Simulation summary

Calculations on the gas-phase ion-pair formation e⁻ + LaCp2(SiH3) → LaCp2⁺ + SiH3⁻ + e⁻ with r²SCAN-D4//ωB97X-D3(BJ) (remark: not checked against measurements) yield a thermochemical threshold Eth(0 K) of 5.82 eV. With r²SCAN-D4//ωB97X-D3(BJ), we obtain for the gas-phase dissociative ionization e⁻ + W(CO)4(py) → W(CO)4⁺ + pyridine + 2 e⁻ (py: pyridine) (remark: not checked against measurements) a thermochemical threshold Eth(0 K) of 10.18 eV. Calculations on the gas-phase ion-pair formation e⁻ + Al(CH2Ph)Cl2 → Al(CH2Ph)Cl⁺ (rearranged) + Cl⁻ + e⁻ with CCSD(T)//ωB97X-D3(BJ) (remark: not checked against measurements) yield a thermochemical threshold Eth(0 K) of 7.99 eV. With CCSD(T)//ωB97X-D3(BJ), we obtain for the gas-phase ion-pair formation e⁻ + CrCp(NH2) → CrCp⁺ + NH2⁻ + e⁻ (remark: not checked against measurements) a thermochemical threshold Eth(0 K) of 9.45 eV. Calculations on the gas-phase ion-pair formation e⁻ + SiEt(OMe)3 → SiEt(OMe)2⁺ + OCH3⁻ + e⁻ with CCSD(T)//ωB97X-D3(BJ) (remark: not checked against measurements) yield a thermochemical threshold Eth(0 K) of 9.64 eV. With B2GP-PLYP-D3(BJ)//ωB97X-D3(BJ), we obtain for the gas-phase dissociative electron attachment e⁻ + S(OEt)2 → S(OEt) + OEt⁻ (remark: not checked against measurements) a thermochemical threshold Eth(0 K) of 1.03 eV. With ωB97M-V//ωB97X-D3(BJ), we obtain for the gas-phase dissociative electron attachment e⁻ + MnCp(CO)2(OH2) → MnCp(CO)(OH2)⁻ (as loosely held pieces) + CO (remark: not checked against measurements; the double hybrid and the other functionals disagree; spin-contaminated) a thermochemical threshold Eth(0 K) of 0.49 eV. With B2GP-PLYP-D3(BJ)//ωB97X-D3(BJ), we obtain for the gas-phase dissociative electron attachment e⁻ + Pt(OH)(hfac) → Pt(OH) + hfac⁻ (hfac: hexafluoroacetylacetonato) (remark: not checked against measurements) a thermochemical threshold Eth(0 K) of -0.42 eV. With PBE0-D3(BJ)//ωB97X-D3(BJ), we obtain for the gas-phase dissociative ionization e⁻ + Si(NH2)(NMe2)3 → Si(NH2)(NMe2)2 + NMe2⁺ (rearranged) + 2 e⁻ (remark: not checked against measurements) a thermochemical threshold Eth(0 K) of 9.89 eV. Calculations on the gas-phase dissociative ionization e⁻ + SnCl3(NMe2) → SnCl3 + NMe2⁺ (rearranged) + 2 e⁻ with PBE0-D3(BJ)//ωB97X-D3(BJ) (remark: not checked against measurements) yield a thermochemical threshold Eth(0 K) of 8.21 eV. With B2GP-PLYP-D3(BJ)//ωB97X-D3(BJ), we obtain for the gas-phase dissociative electron attachment e⁻ + Hf(NMe2)3(OAc) → Hf(NMe2)2(OAc) + NMe2⁻ (remark: not checked against measurements) a thermochemical threshold Eth(0 K) of 3.81 eV. Calculations on the gas-phase ion-pair formation e⁻ + GaCl2(hfac) → GaCl(hfac)⁺ + Cl⁻ + e⁻ (hfac: hexafluoroacetylacetonato) with PBE0-D3(BJ)//ωB97X-D3(BJ) (remark: not checked against measurements) yield a thermochemical threshold Eth(0 K) of 8.10 eV. Calculations on the gas-phase dissociative ionization e⁻ + La(OH)(OEt)2 → La(OEt)2⁺ + OH + 2 e⁻ with B2GP-PLYP-D3(BJ)//ωB97X-D3(BJ) (remark: not checked against measurements) yield a thermochemical threshold Eth(0 K) of 9.84 eV. Calculations on the gas-phase dissociative ionization e⁻ + Cu(nacnac)(SMe2) → Cu(nacnac) + Me2S⁺ + 2 e⁻ (nacnac: N,N'-dimethyl-2,4-pentanediiminato) with ωB97M-V//ωB97X-D3(BJ) (remark: not checked against measurements) yield a thermochemical threshold Eth(0 K) of 9.50 eV. With CCSD(T)//ωB97X-D3(BJ), we obtain for the gas-phase dissociative electron attachment e⁻ + MoCp(NH2)2 → MoCp(NH2)⁻ + NH2 (remark: not checked against measurements; a ground state's spin is unsure; spin-contaminated) a thermochemical threshold Eth(0 K) of 2.61 eV. Calculations on the gas-phase dissociative ionization e⁻ + TaCl4(Me-amd) → TaCl3(Me-amd) + Cl⁺ + 2 e⁻ (Me-amd: N,N'-dimethylacetamidinato) with PBE0-D3(BJ)//ωB97X-D3(BJ) (remark: not checked against measurements) yield a thermochemical threshold Eth(0 K) of 16.86 eV. With ωB97M-V//ωB97X-D3(BJ), we obtain for the gas-phase dissociative ionization e⁻ + SbH2(NMe2) → SbH2 + NMe2⁺ (rearranged) + 2 e⁻ (remark: not checked against measurements) a thermochemical threshold Eth(0 K) of 7.76 eV. With ωB97M-V//ωB97X-D3(BJ), we obtain for the gas-phase dissociative ionization e⁻ + Se(NH2)(NEt2) → Se(NH2) + NEt2⁺ (rearranged) + 2 e⁻ (remark: not checked against measurements) a thermochemical threshold Eth(0 K) of 6.98 eV. With r²SCAN-D4//ωB97X-D3(BJ), we obtain for the gas-phase dissociative electron attachment e⁻ + Sc(OEt)3 → Sc(OEt)2⁻ + OEt (remark: not checked against measurements; a structure keeps a stray imaginary mode) a thermochemical threshold Eth(0 K) of 4.15 eV. With ωB97M-V//ωB97X-D3(BJ), we obtain for the Co(CO)₄⁺ + CF₃ + 2e⁻ channel in electron ionization of gas-phase Co(CF₃)(CO)₄ (remark: not checked against measurements; a ground state's spin is unsure) a thermochemical threshold Eth(0 K) of 9.21 eV. Calculations on the gas-phase ion-pair formation e⁻ + YCl2(OtBu) → YCl2⁻ + OtBu⁺ (rearranged) + e⁻ with CCSD(T)//ωB97X-D3(BJ) (remark: not checked against measurements) yield a thermochemical threshold Eth(0 K) of 9.60 eV. With PBE0-D3(BJ)//ωB97X-D3(BJ), we obtain for the gas-phase ion-pair formation e⁻ + Ga(OH)(Me-amd)2 → Ga(Me-amd)2⁺ + OH⁻ + e⁻ (Me-amd: N,N'-dimethylacetamidinato) (remark: not checked against measurements) a thermochemical threshold Eth(0 K) of 7.02 eV. With B2GP-PLYP-D3(BJ)//ωB97X-D3(BJ), we obtain for the gas-phase ion-pair formation e⁻ + Ti(MeCp)H3 → Ti(MeCp)H2⁺ (rearranged) + H⁻ + e⁻ (remark: not checked against measurements) a thermochemical threshold Eth(0 K) of 8.22 eV. Calculations on the gas-phase dissociative ionization e⁻ + Ga(SMe)3 → Ga(SMe)2 + SMe⁺ (rearranged) + 2 e⁻ with ωB97M-V//ωB97X-D3(BJ) (remark: not checked against measurements) yield a thermochemical threshold Eth(0 K) of 11.19 eV. With B2GP-PLYP-D3(BJ)//ωB97X-D3(BJ), we obtain for the gas-phase ion-pair formation e⁻ + ZrCl3(dmae) → ZrCl3⁻ + dmae⁺ (rearranged) + e⁻ (dmae: 2-dimethylaminoethoxo) (remark: not checked against measurements; a ground state's spin is unsure; spin-contaminated) a thermochemical threshold Eth(0 K) of 9.13 eV. With PBE0-D3(BJ)//ωB97X-D3(BJ), we obtain for the gas-phase dissociative electron attachment e⁻ + NbF5(NMe3) → NbF5⁻ + NMe3 (remark: not checked against measurements) a thermochemical threshold Eth(0 K) of -0.61 eV. Calculations on the gas-phase dissociative ionization e⁻ + ScCl3(PMe3) → ScCl3⁺ + PMe3 + 2 e⁻ with B2GP-PLYP-D3(BJ)//ωB97X-D3(BJ) (remark: not checked against measurements) yield a thermochemical threshold Eth(0 K) of 12.67 eV. Calculations on the gas-phase dissociative electron attachment e⁻ + La(OH)(OiPr)2 → La(OH)(OiPr) + OiPr⁻ with B2GP-PLYP-D3(BJ)//ωB97X-D3(BJ) (remark: not checked against measurements) yield a thermochemical threshold Eth(0 K) of 2.96 eV. Calculations on the gas-phase dissociative ionization e⁻ + YH(NMe2)2 → YH(NMe2) + NMe2⁺ (rearranged) + 2 e⁻ with PBE0-D3(BJ)//ωB97X-D3(BJ) (remark: not checked against measurements) yield a thermochemical threshold Eth(0 K) of 9.45 eV. With r²SCAN-D4//ωB97X-D3(BJ), we obtain for the gas-phase dissociative electron attachment e⁻ + Se(NH2)(NHtBu) → Se(NHtBu) + NH2⁻ (remark: not checked against measurements) a thermochemical threshold Eth(0 K) of 1.50 eV. Calculations on the gas-phase ion-pair formation e⁻ + Al(OH)(Me-amd)2 → Al(OH)(Me-amd)⁺ + Me-amd⁻ + e⁻ (Me-amd: N,N'-dimethylacetamidinato) with ωB97M-V//ωB97X-D3(BJ) (remark: not checked against measurements) yield a thermochemical threshold Eth(0 K) of 8.18 eV. Calculations on Ru(allyl)Cl(CO) + e⁻ → RuCl(CO)⁻ + C3H5• (gas phase) with CCSD(T)//ωB97X-D3(BJ) (remark: not checked against measurements; some of this molecule's thresholds have a large triples correction) yield a thermochemical threshold Eth(0 K) of 0.97 eV.